Computed values

amorphous In-Ga-O with In:Ga = 2:1, O atom (bonded to 2 In and 1 Ga; 3.98 Å from the defect) at an O vacancy holding one H (charge +1; as H on metal; the missing O was bonded to 2 In and 2 Ga; nearest metals Ga at 1.8 Å, Ga at 2.6 Å, In at 2.7 Å, Ga at 3.5 Å and Ga at 3.5 Å); LAK on r2SCAN geometries (remark: such values missed their lab check; a learned potential made the glass; includes a lasting rearrangement of the glass); ¹⁷O quadrupolar coupling constant C_Q: 4.55 MHz